Relaxed structures from a DFT study of these cases:
- a 2-atom Rh cluster on hydroxylated monoclinic HfO2(-111), with 2.3 terminal OH and 2.3 bridging OH per nm²
- a single Rh adatom on hydroxylated monoclinic HfO2(-111), with 2.3 terminal OH and 2.3 bridging OH per nm²
- a 3-atom Rh cluster on hydroxylated monoclinic HfO2(-111), with 2.3 terminal OH and 2.3 bridging OH per nm²
- a 4-atom Rh cluster on hydroxylated monoclinic HfO2(-111), with 2.3 terminal OH and 2.3 bridging OH per nm²
- a 5-atom Rh cluster on hydroxylated monoclinic HfO2(-111), with 2.3 terminal OH and 2.3 bridging OH per nm²
- a 6-atom Rh cluster on hydroxylated monoclinic HfO2(-111), with 2.3 terminal OH and 2.3 bridging OH per nm²

They can include metastable forms and reference structures, such as a clean host or a free molecule. Learned potentials proposed many of the starting structures, and made any amorphous part.

A slab (H12Hf36O78Rh3, net moment 5 μB), relaxed in r2SCAN+rVV10 with the first 45 atoms held:
129
Lattice="11.8704 0 0 -4.9449 11.0328 0 0 0 29.8" pbc="T T F"
H 5.752 0.768 2.002
H 0.146 4.445 2.002
H 6.412 8.123 2.002
O 6.536 0.736 2.554
O 0.931 4.414 2.554
O 7.197 8.091 2.554
H 7.313 2.318 2.788
H 1.708 5.995 2.788
H -3.897 9.673 2.788
O 7.826 3.063 3.194
O 2.221 6.74 3.194
O -3.384 10.418 3.194
O 10.59 0.437 3.717
O 4.985 4.115 3.717
O -0.62 7.792 3.717
O 4.18 0.523 3.891
O -1.425 4.201 3.891
O 4.84 7.878 3.891
O 1.743 1.993 4.308
Hf 9.5 2.306 4.263
O 8.008 5.67 4.308
Hf 3.895 5.984 4.263
O 2.403 9.348 4.308
Hf -1.71 9.662 4.263
Hf 6.26 0.164 4.484
O 8.253 0.694 4.527
Hf 3.756 2.563 4.467
Hf 0.655 3.842 4.484
O 2.648 4.372 4.527
Hf -1.849 6.241 4.467
Hf 6.92 7.519 4.484
O -2.957 8.05 4.527
Hf 4.416 9.918 4.467
Hf 0.508 0.409 4.787
Hf 6.773 4.087 4.787
Hf 1.168 7.764 4.787
O 5.818 2.115 5.187
O 0.212 5.793 5.187
O 6.478 9.47 5.187
O -0.556 2.245 5.378
O 5.71 5.923 5.378
O 0.105 9.6 5.378
O 8.502 3.201 5.728
O 2.897 6.879 5.728
O -2.708 10.556 5.728
O 3.691 2.78 6.439
O -1.885 6.456 6.442
O 4.369 10.149 6.424
O 6.607 0.166 6.785
O 1.028 3.848 6.819
O 7.284 7.501 6.789
O 0.199 0.299 6.935
O 6.469 3.988 6.949
O 0.867 7.639 6.955
Hf 5.466 1.992 7.314
Hf -0.098 5.653 7.302
Hf 6.155 9.333 7.288
Hf -0.267 2.292 7.536
O 4.873 7.777 7.543
Hf 0.392 9.639 7.537
O 4.214 0.396 7.592
O -1.382 4.096 7.566
Hf 5.988 5.97 7.579
O 9.636 1.695 7.699
Hf 8.511 3.515 7.745
O 4.016 5.364 7.71
Hf 2.917 7.186 7.74
O -1.578 9.009 7.696
Hf -2.7 10.83 7.75
Hf 8.36 0.135 7.957
Hf -2.852 7.459 7.994
Hf 2.791 3.777 8.052
O 2.432 9.184 8.31
O 1.74 1.773 8.351
O 8.033 5.482 8.359
O 7.241 1.972 8.503
O -3.986 9.296 8.504
O 1.643 5.633 8.605
O 5.195 10.346 8.837
O 4.509 2.93 8.871
O -1.059 6.583 8.899
O -0.278 2.638 9.583
O 6.02 6.357 9.583
O 0.388 9.889 9.57
O 8.839 3.542 9.904
O 3.248 7.306 9.854
O -2.398 10.839 9.897
O 8.032 0.027 10.063
O -3.163 7.36 10.097
O 2.381 3.608 10.152
Hf 1.452 1.665 10.461
Hf 7.699 5.401 10.494
Hf 2.159 9.07 10.453
Hf 7.589 1.976 10.729
O 5.613 1.331 10.752
Hf 2.076 5.684 10.769
Hf -1.088 6.898 10.846
O 6.236 8.787 10.809
Hf -3.637 9.279 10.809
Hf 5.149 10.608 10.792
O 0.224 0.112 10.95
O 6.511 3.787 10.865
O 0.914 7.485 10.886
Hf 4.49 3.147 10.957
O 4.163 5.21 11.036
Hf -1.258 3.493 11.074
O 0.116 5.111 11.145
Hf 4.939 7.22 11.133
Hf -0.597 10.773 11.056
O 9.624 1.619 11.441
O -1.53 8.9 11.446
O -2.343 5.34 11.545
O 3.164 1.47 11.617
O 3.912 9.14 11.571
O 0.397 2.611 12.142
O 6.651 6.388 12.121
O 1.1 10.007 12.123
O 3.098 6.738 12.507
H 7.169 7.113 12.548
H 0.973 3.281 12.555
H 1.584 10.712 12.581
O 7.26 1.742 12.817
O -3.889 8.736 12.751
H 2.673 7.424 13.035
Rh 3.632 4.648 13.092
H -3.083 8.691 13.273
H 8.062 1.764 13.351
Rh 5.443 2.668 13.536
Rh 3.177 2.233 13.677

A slab (H12Hf36O78Rh3, net moment 3 μB), relaxed in r2SCAN+rVV10 with the first 45 atoms held:
129
Lattice="11.8704 0 0 -4.9449 11.0328 0 0 0 29.8" pbc="T T F"
H 5.752 0.768 2.002
H 0.146 4.445 2.002
H 6.412 8.123 2.002
O 6.536 0.736 2.554
O 0.931 4.414 2.554
O 7.197 8.091 2.554
H 7.313 2.318 2.788
H 1.708 5.995 2.788
H -3.897 9.673 2.788
O 7.826 3.063 3.194
O 2.221 6.74 3.194
O -3.384 10.418 3.194
O 10.59 0.437 3.717
O 4.985 4.115 3.717
O -0.62 7.792 3.717
O 4.18 0.523 3.891
O -1.425 4.201 3.891
O 4.84 7.878 3.891
O 1.743 1.993 4.308
Hf 9.5 2.306 4.263
O 8.008 5.67 4.308
Hf 3.895 5.984 4.263
O 2.403 9.348 4.308
Hf -1.71 9.662 4.263
Hf 6.26 0.164 4.484
O 8.253 0.694 4.527
Hf 3.756 2.563 4.467
Hf 0.655 3.842 4.484
O 2.648 4.372 4.527
Hf -1.849 6.241 4.467
Hf 6.92 7.519 4.484
O -2.957 8.05 4.527
Hf 4.416 9.918 4.467
Hf 0.508 0.409 4.787
Hf 6.773 4.087 4.787
Hf 1.168 7.764 4.787
O 5.818 2.115 5.187
O 0.212 5.793 5.187
O 6.478 9.47 5.187
O -0.556 2.245 5.378
O 5.71 5.923 5.378
O 0.105 9.6 5.378
O 8.502 3.201 5.728
O 2.897 6.879 5.728
O -2.708 10.556 5.728
O 3.707 2.777 6.437
O -1.909 6.434 6.43
O 4.354 10.124 6.436
O 6.62 0.151 6.793
O 1.005 3.826 6.799
O 7.27 7.502 6.78
O 0.201 0.304 6.941
O 6.47 3.971 6.944
O 0.869 7.655 6.937
Hf 5.494 1.979 7.297
Hf -0.113 5.653 7.298
Hf 6.15 9.333 7.288
Hf 5.998 5.953 7.546
Hf 0.394 9.633 7.543
O 4.229 0.413 7.607
Hf -0.277 2.281 7.587
O -1.384 4.091 7.635
O 4.886 7.763 7.617
O 9.614 1.679 7.686
O 4.025 5.349 7.678
O -1.58 9.043 7.668
Hf -2.699 10.849 7.737
Hf 8.512 3.493 7.757
Hf 2.91 7.163 7.751
Hf 8.357 0.116 8
Hf 2.752 3.795 7.99
Hf -2.851 7.484 7.97
O 1.793 1.798 8.327
O 8.029 5.473 8.355
O 2.435 9.14 8.358
O 7.226 1.952 8.537
O 1.637 5.628 8.506
O -3.979 9.32 8.485
O -1.046 6.712 8.821
O 5.204 10.345 8.844
O 4.545 2.976 8.868
O -0.269 2.489 9.611
O 5.961 6.192 9.583
O 0.398 9.92 9.578
O 8.805 3.513 9.932
O 3.204 7.18 9.926
O -2.399 10.872 9.903
O -3.188 7.376 10.04
O 2.418 3.652 10.102
O 3.078 11.007 10.105
Hf 1.486 1.657 10.451
Hf 7.726 5.363 10.504
Hf 2.147 9.023 10.497
O 0.004 5.081 10.704
O 6.262 8.708 10.747
Hf 7.622 1.957 10.822
Hf 4.49 3.206 10.825
Hf 1.966 5.6 10.829
Hf -1.102 6.928 10.78
Hf -3.615 9.273 10.808
Hf 5.165 10.505 10.805
O 5.64 1.4 10.878
O 0.257 0.062 11.033
O 6.497 3.775 11.009
O 0.912 7.463 10.98
Hf -0.595 10.824 11.038
Hf -1.294 3.556 11.121
Hf 4.999 7.116 11.056
O 9.663 1.434 11.426
O -2.352 5.455 11.449
O -1.539 8.947 11.414
O 4.019 5.225 11.465
O 3.282 1.633 11.552
O 3.923 8.984 11.582
O 0.527 2.567 12.126
O 6.682 6.371 12.108
O 1.084 10.027 12.121
H 7.205 7.121 12.503
H 1.63 10.677 12.592
H 0.167 1.836 12.652
O 7.983 8.649 12.728
O 1.571 5.199 12.826
O 7.534 1.582 12.9
Rh 9.434 2.579 13.241
H -3.093 8.585 13.266
H 6.827 1.987 13.41
H 2.348 5.13 13.389
Rh -0.323 4.065 13.606
Rh 9.514 4.565 14.549

A slab (H12Hf36O78Rh3, net moment 3 μB), relaxed in r2SCAN+rVV10 with the first 45 atoms held:
129
Lattice="11.8704 0 0 -4.9449 11.0328 0 0 0 29.8" pbc="T T F"
H 5.752 0.768 2.002
H 0.146 4.445 2.002
H 6.412 8.123 2.002
O 6.536 0.736 2.554
O 0.931 4.414 2.554
O 7.197 8.091 2.554
H 7.313 2.318 2.788
H 1.708 5.995 2.788
H -3.897 9.673 2.788
O 7.826 3.063 3.194
O 2.221 6.74 3.194
O -3.384 10.418 3.194
O 10.59 0.437 3.717
O 4.985 4.115 3.717
O -0.62 7.792 3.717
O 4.18 0.523 3.891
O -1.425 4.201 3.891
O 4.84 7.878 3.891
O 1.743 1.993 4.308
Hf 9.5 2.306 4.263
O 8.008 5.67 4.308
Hf 3.895 5.984 4.263
O 2.403 9.348 4.308
Hf -1.71 9.662 4.263
Hf 6.26 0.164 4.484
O 8.253 0.694 4.527
Hf 3.756 2.563 4.467
Hf 0.655 3.842 4.484
O 2.648 4.372 4.527
Hf -1.849 6.241 4.467
Hf 6.92 7.519 4.484
O -2.957 8.05 4.527
Hf 4.416 9.918 4.467
Hf 0.508 0.409 4.787
Hf 6.773 4.087 4.787
Hf 1.168 7.764 4.787
O 5.818 2.115 5.187
O 0.212 5.793 5.187
O 6.478 9.47 5.187
O -0.556 2.245 5.378
O 5.71 5.923 5.378
O 0.105 9.6 5.378
O 8.502 3.201 5.728
O 2.897 6.879 5.728
O -2.708 10.556 5.728
O 3.704 2.785 6.429
O -1.91 6.461 6.442
O 4.371 10.128 6.435
O 6.616 0.142 6.78
O 1.006 3.84 6.794
O 7.29 7.514 6.808
O 6.469 3.981 6.94
O 0.864 7.659 6.944
O 0.207 0.292 6.95
Hf 5.492 1.98 7.29
Hf -0.142 5.676 7.328
Hf 6.166 9.328 7.294
Hf -0.267 2.286 7.543
Hf 6.003 5.97 7.544
Hf 0.388 9.636 7.549
O 4.216 0.42 7.584
O -1.392 4.08 7.591
O 4.885 7.77 7.573
O 9.634 1.661 7.691
Hf 8.511 3.482 7.749
O 4.029 5.369 7.693
Hf 2.913 7.185 7.743
O -1.587 9.045 7.706
Hf -2.696 10.855 7.747
Hf 8.359 0.105 7.982
Hf 2.756 3.805 7.971
Hf -2.815 7.457 8.048
O 1.781 1.812 8.334
O 8.022 5.466 8.362
O 2.427 9.155 8.352
O 7.227 1.936 8.488
O 1.64 5.646 8.514
O -3.978 9.31 8.559
O 4.539 3.002 8.841
O -1.087 6.637 8.886
O 5.191 10.274 8.875
O -0.261 2.566 9.566
O 5.995 6.313 9.588
O 0.406 9.975 9.567
O 8.807 3.469 9.884
O 3.239 7.219 9.908
O -2.385 10.929 9.907
O 2.434 3.687 10.084
O 3.094 11.031 10.087
O -3.195 7.341 10.162
Hf 1.484 1.708 10.476
Hf 7.743 5.345 10.482
Hf 2.119 9.056 10.497
O 5.605 1.436 10.74
Hf 1.986 5.65 10.737
Hf 7.598 1.936 10.794
Hf 4.493 3.243 10.8
O 0.025 5.032 10.752
Hf -3.594 9.348 10.782
Hf 5.149 10.583 10.822
O 0.217 0.141 10.853
O 6.497 3.787 10.946
O 0.912 7.469 10.914
Hf -1.262 3.455 11.048
Hf -1.123 6.818 11.002
Hf -0.579 10.901 11.038
Hf 5.013 7.162 11.076
O 6.32 8.787 11.055
O -1.496 8.994 11.308
O 9.675 1.558 11.425
O 4.021 5.28 11.444
O 9.484 5.197 11.511
O 3.273 1.71 11.568
O 3.91 9.018 11.566
O 0.429 2.666 12.114
O 6.67 6.286 12.13
O 1.077 10.095 12.095
H 1.596 10.822 12.521
H 0.915 3.366 12.583
O 7.302 1.398 12.732
H 7.278 6.771 12.713
O 1.645 5.349 12.814
O -3.362 9.679 12.833
Rh -1.891 8.156 13.192
H 8.082 1.385 13.293
H 2.446 5.379 13.348
H -4.056 9.868 13.467
Rh -0.147 6.268 13.628
Rh -2.173 6.365 14.682

A slab (H12Hf36O78Rh3, net moment 1 μB), relaxed in r2SCAN+rVV10 with the first 45 atoms held:
129
Lattice="11.8704 0 0 -4.9449 11.0328 0 0 0 29.8" pbc="T T F"
H 5.752 0.768 2.002
H 0.146 4.445 2.002
H 6.412 8.123 2.002
O 6.536 0.736 2.554
O 0.931 4.414 2.554
O 7.197 8.091 2.554
H 7.313 2.318 2.788
H 1.708 5.995 2.788
H -3.897 9.673 2.788
O 7.826 3.063 3.194
O 2.221 6.74 3.194
O -3.384 10.418 3.194
O 10.59 0.437 3.717
O 4.985 4.115 3.717
O -0.62 7.792 3.717
O 4.18 0.523 3.891
O -1.425 4.201 3.891
O 4.84 7.878 3.891
O 1.743 1.993 4.308
Hf 9.5 2.306 4.263
O 8.008 5.67 4.308
Hf 3.895 5.984 4.263
O 2.403 9.348 4.308
Hf -1.71 9.662 4.263
Hf 6.26 0.164 4.484
O 8.253 0.694 4.527
Hf 3.756 2.563 4.467
Hf 0.655 3.842 4.484
O 2.648 4.372 4.527
Hf -1.849 6.241 4.467
Hf 6.92 7.519 4.484
O -2.957 8.05 4.527
Hf 4.416 9.918 4.467
Hf 0.508 0.409 4.787
Hf 6.773 4.087 4.787
Hf 1.168 7.764 4.787
O 5.818 2.115 5.187
O 0.212 5.793 5.187
O 6.478 9.47 5.187
O -0.556 2.245 5.378
O 5.71 5.923 5.378
O 0.105 9.6 5.378
O 8.502 3.201 5.728
O 2.897 6.879 5.728
O -2.708 10.556 5.728
O 3.688 2.779 6.438
O -1.887 6.456 6.442
O 4.369 10.151 6.425
O 6.611 0.167 6.782
O 1.026 3.842 6.816
O 7.285 7.501 6.793
O 0.201 0.301 6.937
O 6.47 3.988 6.949
O 0.863 7.643 6.956
Hf 5.475 1.991 7.3
Hf -0.096 5.654 7.302
Hf 6.155 9.333 7.288
Hf -0.268 2.291 7.54
O 4.877 7.775 7.537
Hf 0.395 9.64 7.541
O 4.216 0.399 7.588
O -1.381 4.093 7.573
Hf 5.982 5.971 7.592
O 9.633 1.696 7.705
Hf 8.511 3.514 7.747
O 4.012 5.361 7.708
Hf 2.916 7.19 7.74
O -1.576 9.012 7.706
Hf -2.698 10.833 7.751
Hf 8.358 0.13 7.961
Hf 2.78 3.78 8.048
Hf -2.852 7.458 7.991
O 2.433 9.188 8.313
O 1.743 1.776 8.359
O 8.033 5.484 8.361
O 7.235 1.975 8.512
O -3.985 9.297 8.507
O 1.644 5.63 8.585
O 5.195 10.344 8.835
O 4.523 2.939 8.853
O -1.072 6.571 8.897
O -0.266 2.647 9.59
O 6.003 6.319 9.603
O 0.399 9.907 9.568
O 3.271 7.308 9.832
O 8.817 3.546 9.915
O -2.397 10.851 9.899
O 8.033 0.029 10.069
O -3.169 7.357 10.1
O 2.395 3.597 10.169
Hf 1.454 1.661 10.48
Hf 7.704 5.427 10.495
Hf 2.168 9.068 10.476
O 5.612 1.331 10.773
Hf 7.619 1.961 10.753
Hf 2.072 5.742 10.782
Hf -1.09 6.899 10.842
O 0.895 7.502 10.819
O 6.229 8.781 10.826
Hf -3.652 9.278 10.813
Hf 5.155 10.602 10.79
Hf 4.457 3.072 10.904
O 0.227 0.11 10.951
O 6.536 3.785 11.014
O 4.202 5.157 11.013
Hf -1.251 3.504 11.075
Hf -0.602 10.749 11.055
O 0.123 5.127 11.17
Hf 4.896 7.218 11.194
O 9.644 1.619 11.425
O -1.534 8.895 11.435
O -2.338 5.341 11.548
O 3.915 9.157 11.567
O 3.159 1.431 11.683
O 0.383 2.603 12.149
O 6.679 6.402 12.126
O 1.084 9.999 12.123
O 3.094 6.715 12.392
H 0.958 3.231 12.613
H 7.188 7.136 12.551
H 1.574 10.657 12.638
O 7.314 1.83 12.836
O -3.881 8.742 12.757
Rh 3.737 4.887 12.92
Rh 5.828 3.426 13.115
H -3.077 8.702 13.281
H 8.094 1.799 13.398
Rh 3.631 2.496 13.517
H 4.138 3.512 14.675

A slab (H12Hf36O78Rh3, net moment 5 μB), relaxed in PBEsol with the first 45 atoms held:
129
Lattice="11.8704 0 0 -4.9449 11.0328 0 0 0 29.8" pbc="T T F"
H 5.752 0.768 2.002
H 0.146 4.445 2.002
H 6.412 8.123 2.002
O 6.536 0.736 2.554
O 0.931 4.414 2.554
O 7.197 8.091 2.554
H 7.313 2.318 2.788
H 1.708 5.995 2.788
H -3.897 9.673 2.788
O 7.826 3.063 3.194
O 2.221 6.74 3.194
O -3.384 10.418 3.194
O 10.59 0.437 3.717
O 4.985 4.115 3.717
O -0.62 7.792 3.717
O 4.18 0.523 3.891
O -1.425 4.201 3.891
O 4.84 7.878 3.891
O 1.743 1.993 4.308
Hf 9.5 2.306 4.263
O 8.008 5.67 4.308
Hf 3.895 5.984 4.263
O 2.403 9.348 4.308
Hf -1.71 9.662 4.263
Hf 6.26 0.164 4.484
O 8.253 0.694 4.527
Hf 3.756 2.563 4.467
Hf 0.655 3.842 4.484
O 2.648 4.372 4.527
Hf -1.849 6.241 4.467
Hf 6.92 7.519 4.484
O -2.957 8.05 4.527
Hf 4.416 9.918 4.467
Hf 0.508 0.409 4.787
Hf 6.773 4.087 4.787
Hf 1.168 7.764 4.787
O 5.818 2.115 5.187
O 0.212 5.793 5.187
O 6.478 9.47 5.187
O -0.556 2.245 5.378
O 5.71 5.923 5.378
O 0.105 9.6 5.378
O 8.502 3.201 5.728
O 2.897 6.879 5.728
O -2.708 10.556 5.728
O 3.69 2.779 6.437
O -1.886 6.456 6.441
O 4.369 10.152 6.425
O 6.607 0.167 6.787
O 1.027 3.848 6.818
O 7.283 7.507 6.791
O 0.202 0.3 6.932
O 6.474 3.989 6.946
O 0.869 7.642 6.951
Hf 5.464 1.99 7.308
Hf -0.097 5.649 7.295
Hf 6.153 9.331 7.282
Hf -0.265 2.295 7.535
O 4.87 7.778 7.539
Hf 0.395 9.642 7.537
O 4.211 0.396 7.588
O -1.384 4.096 7.566
Hf 5.99 5.974 7.579
O 9.636 1.698 7.699
Hf 8.507 3.516 7.746
O 4.017 5.368 7.709
Hf 2.912 7.184 7.742
O -1.578 9.015 7.698
Hf -2.704 10.832 7.749
Hf 8.362 0.139 7.961
Hf -2.85 7.464 7.993
Hf 2.793 3.783 8.053
O 2.429 9.184 8.314
O 1.733 1.774 8.352
O 8.028 5.486 8.359
O 7.241 1.971 8.504
O -3.985 9.299 8.507
O 1.644 5.631 8.597
O 5.194 10.346 8.834
O 4.511 2.934 8.862
O -1.056 6.589 8.888
O -0.283 2.64 9.582
O 6.013 6.359 9.581
O 0.383 9.884 9.57
O 8.834 3.544 9.904
O 3.243 7.301 9.857
O -2.4 10.853 9.903
O 8.034 0.026 10.064
O 2.386 3.608 10.146
O -3.159 7.364 10.088
Hf 1.445 1.668 10.463
Hf 7.695 5.408 10.495
Hf 2.155 9.066 10.454
O 5.604 1.33 10.732
Hf 7.588 1.98 10.722
Hf 2.076 5.686 10.77
Hf -1.09 6.897 10.834
O 6.235 8.796 10.811
Hf -3.635 9.283 10.795
Hf 5.144 10.607 10.787
O 6.513 3.787 10.877
O 0.913 7.488 10.909
O 0.219 0.113 10.959
Hf 4.485 3.144 10.951
O 4.173 5.215 11.046
Hf -1.258 3.498 11.074
O 0.111 5.117 11.136
Hf 4.946 7.22 11.141
Hf -0.594 10.772 11.058
O 9.61 1.625 11.449
O -1.536 8.903 11.445
O -2.339 5.346 11.533
O 3.154 1.47 11.643
O 3.913 9.134 11.567
O 0.394 2.619 12.133
O 6.672 6.417 12.105
O 1.106 10.026 12.117
O 3.1 6.723 12.511
H 7.206 7.188 12.5
H 1.589 10.779 12.537
H 1.005 3.277 12.553
O 7.977 8.653 12.721
O 7.232 1.669 12.811
Rh 3.556 4.641 13.046
H 2.671 7.404 13.059
H -3.063 8.584 13.221
H 8.044 1.69 13.348
Rh 5.48 2.69 13.465
Rh 3.231 2.267 13.653

A slab (H12Hf36O78Rh3, net moment 5 μB), relaxed in rev-vdW-DF2 with the first 45 atoms held:
129
Lattice="11.8704 0 0 -4.9449 11.0328 0 0 0 29.8" pbc="T T F"
H 5.752 0.768 2.002
H 0.146 4.445 2.002
H 6.412 8.123 2.002
O 6.536 0.736 2.554
O 0.931 4.414 2.554
O 7.197 8.091 2.554
H 7.313 2.318 2.788
H 1.708 5.995 2.788
H -3.897 9.673 2.788
O 7.826 3.063 3.194
O 2.221 6.74 3.194
O -3.384 10.418 3.194
O 10.59 0.437 3.717
O 4.985 4.115 3.717
O -0.62 7.792 3.717
O 4.18 0.523 3.891
O -1.425 4.201 3.891
O 4.84 7.878 3.891
O 1.743 1.993 4.308
Hf 9.5 2.306 4.263
O 8.008 5.67 4.308
Hf 3.895 5.984 4.263
O 2.403 9.348 4.308
Hf -1.71 9.662 4.263
Hf 6.26 0.164 4.484
O 8.253 0.694 4.527
Hf 3.756 2.563 4.467
Hf 0.655 3.842 4.484
O 2.648 4.372 4.527
Hf -1.849 6.241 4.467
Hf 6.92 7.519 4.484
O -2.957 8.05 4.527
Hf 4.416 9.918 4.467
Hf 0.508 0.409 4.787
Hf 6.773 4.087 4.787
Hf 1.168 7.764 4.787
O 5.818 2.115 5.187
O 0.212 5.793 5.187
O 6.478 9.47 5.187
O -0.556 2.245 5.378
O 5.71 5.923 5.378
O 0.105 9.6 5.378
O 8.502 3.201 5.728
O 2.897 6.879 5.728
O -2.708 10.556 5.728
O 4.364 10.149 6.438
O 3.686 2.778 6.453
O -1.891 6.455 6.457
O 6.61 0.166 6.8
O 1.032 3.847 6.834
O 7.287 7.501 6.806
O 0.199 0.297 6.951
O 6.469 3.985 6.965
O 0.866 7.636 6.972
Hf 5.466 1.992 7.33
Hf -0.099 5.652 7.318
Hf 6.155 9.333 7.303
O 4.21 0.394 7.612
Hf -0.265 2.292 7.56
O -1.386 4.094 7.59
Hf 5.99 5.97 7.608
O 4.869 7.775 7.565
Hf 0.394 9.639 7.562
O 9.634 1.69 7.714
O 4.015 5.358 7.727
O -1.579 9.005 7.715
Hf 8.505 3.509 7.765
Hf 2.911 7.177 7.761
Hf -2.706 10.824 7.769
Hf 8.359 0.129 7.99
Hf -2.854 7.454 8.028
Hf 2.789 3.769 8.083
O 2.43 9.179 8.343
O 1.738 1.769 8.385
O 8.03 5.479 8.394
O 7.235 1.965 8.541
O -3.99 9.292 8.541
O 1.638 5.623 8.639
O 4.512 2.921 8.91
O -1.059 6.575 8.936
O 5.199 10.339 8.874
O -0.285 2.634 9.623
O 6.01 6.348 9.626
O 0.379 9.882 9.61
O 8.838 3.536 9.942
O 3.252 7.297 9.895
O -2.394 10.84 9.939
O 8.03 0.017 10.107
O -3.166 7.355 10.144
O 2.383 3.599 10.196
Hf 1.451 1.658 10.511
Hf 7.695 5.394 10.543
Hf 2.157 9.061 10.499
O 5.608 1.32 10.803
Hf 7.589 1.969 10.784
Hf 2.073 5.676 10.821
Hf 5.146 10.598 10.842
O 6.508 3.778 10.934
Hf -1.094 6.887 10.895
O 0.908 7.481 10.944
O 6.235 8.776 10.858
Hf -3.636 9.274 10.871
O 0.221 0.106 11.011
Hf 4.482 3.134 11.012
Hf -1.261 3.483 11.136
O 4.166 5.201 11.119
Hf -0.599 10.76 11.118
O 0.111 5.104 11.196
Hf 4.937 7.209 11.205
O 9.617 1.61 11.508
O -1.535 8.89 11.514
O -2.35 5.33 11.613
O 3.908 9.132 11.64
O 3.154 1.46 11.707
O 0.394 2.6 12.204
O 6.66 6.383 12.185
O 1.104 9.995 12.189
H 0.991 3.255 12.64
O 3.078 6.725 12.577
H 7.184 7.12 12.615
H 1.597 10.713 12.644
O -3.899 8.722 12.823
O 7.263 1.703 12.889
H 2.645 7.413 13.116
Rh 3.527 4.611 13.151
H 8.074 1.72 13.427
H -3.091 8.681 13.359
Rh 5.472 2.684 13.587
Rh 3.213 2.207 13.784

A slab (H12Hf36O78Rh3, net moment 3 μB), relaxed in PBEsol with the first 45 atoms held:
129
Lattice="11.8704 0 0 -4.9449 11.0328 0 0 0 29.8" pbc="T T F"
H 5.752 0.768 2.002
H 0.146 4.445 2.002
H 6.412 8.123 2.002
O 6.536 0.736 2.554
O 0.931 4.414 2.554
O 7.197 8.091 2.554
H 7.313 2.318 2.788
H 1.708 5.995 2.788
H -3.897 9.673 2.788
O 7.826 3.063 3.194
O 2.221 6.74 3.194
O -3.384 10.418 3.194
O 10.59 0.437 3.717
O 4.985 4.115 3.717
O -0.62 7.792 3.717
O 4.18 0.523 3.891
O -1.425 4.201 3.891
O 4.84 7.878 3.891
O 1.743 1.993 4.308
Hf 9.5 2.306 4.263
O 8.008 5.67 4.308
Hf 3.895 5.984 4.263
O 2.403 9.348 4.308
Hf -1.71 9.662 4.263
Hf 6.26 0.164 4.484
O 8.253 0.694 4.527
Hf 3.756 2.563 4.467
Hf 0.655 3.842 4.484
O 2.648 4.372 4.527
Hf -1.849 6.241 4.467
Hf 6.92 7.519 4.484
O -2.957 8.05 4.527
Hf 4.416 9.918 4.467
Hf 0.508 0.409 4.787
Hf 6.773 4.087 4.787
Hf 1.168 7.764 4.787
O 5.818 2.115 5.187
O 0.212 5.793 5.187
O 6.478 9.47 5.187
O -0.556 2.245 5.378
O 5.71 5.923 5.378
O 0.105 9.6 5.378
O 8.502 3.201 5.728
O 2.897 6.879 5.728
O -2.708 10.556 5.728
O 3.71 2.784 6.436
O -1.908 6.437 6.429
O 4.356 10.132 6.435
O 6.62 0.155 6.795
O 1.005 3.828 6.8
O 7.269 7.506 6.78
O 0.205 0.306 6.939
O 6.473 3.973 6.941
O 0.873 7.657 6.935
Hf 5.493 1.976 7.292
Hf -0.114 5.65 7.291
Hf 6.147 9.331 7.281
Hf 6.002 5.957 7.544
Hf 0.398 9.637 7.541
O 4.226 0.414 7.597
Hf -0.273 2.285 7.586
O -1.387 4.092 7.627
O 4.883 7.764 7.609
O 9.616 1.683 7.696
O 4.028 5.352 7.685
O -1.578 9.047 7.673
Hf -2.702 10.85 7.735
Hf 8.506 3.495 7.759
Hf 2.906 7.163 7.753
Hf 8.358 0.124 8.005
Hf 2.754 3.801 7.995
Hf -2.849 7.489 7.969
O 1.793 1.798 8.325
O 8.022 5.477 8.357
O 2.429 9.142 8.361
O 7.226 1.954 8.539
O 1.637 5.628 8.506
O -3.979 9.32 8.486
O -1.047 6.711 8.814
O 5.202 10.34 8.839
O 4.544 2.971 8.866
O -0.262 2.503 9.608
O 5.959 6.207 9.58
O 0.4 9.94 9.575
O 8.8 3.522 9.931
O 3.198 7.181 9.928
O -2.399 10.874 9.902
O -3.179 7.381 10.035
O 2.421 3.656 10.101
O 3.082 11.014 10.104
Hf 1.489 1.656 10.445
Hf 7.72 5.371 10.509
Hf 2.146 9.027 10.496
O 0.002 5.097 10.696
Hf 7.629 1.97 10.829
Hf 4.488 3.207 10.821
Hf 1.966 5.607 10.828
Hf -1.104 6.93 10.772
O 6.265 8.718 10.752
Hf -3.61 9.278 10.797
Hf 5.163 10.501 10.797
O 5.644 1.412 10.899
O 0.259 0.064 11.035
O 6.495 3.782 11.011
O 0.908 7.471 10.983
Hf -0.59 10.829 11.042
Hf -1.292 3.568 11.111
Hf 5.003 7.117 11.06
O 9.669 1.435 11.42
O -1.542 8.956 11.418
O 3.283 1.637 11.54
O 4.013 5.23 11.471
O -2.352 5.461 11.451
O 3.926 8.987 11.571
O 0.523 2.55 12.128
O 6.689 6.395 12.095
O 1.093 10.042 12.116
H 7.229 7.186 12.471
H 0.098 1.81 12.618
H 1.647 10.732 12.552
O 7.984 8.58 12.702
O 1.549 5.168 12.818
O 7.554 1.535 12.902
Rh 9.444 2.543 13.218
H -3.071 8.487 13.222
H 6.851 1.95 13.427
H 2.337 5.093 13.384
Rh -0.304 4.008 13.567
Rh 9.557 4.512 14.544
